Computed values

HSE06 on r²SCAN+rVV10 geometries predicts that polar orthorhombic ZrO₂ (space group 29) with cation-site Ga at 6.25% and compensating O vacancies on 1.56% of the O sublattice (Zr₃₀Ga₂O₆₃ SQS supercell, one configuration, matched to the polar phase's (001) plane at +1% biaxial strain, own lowest-energy orientation) (remark: not checked against measurements) has a HOMO energy relative to the polar Pca2_1 film, anion-aligned of -0.01 eV and an anion-aligned conduction band edge, with the polar Pca21 film's conduction band edge as zero of 0.02 eV.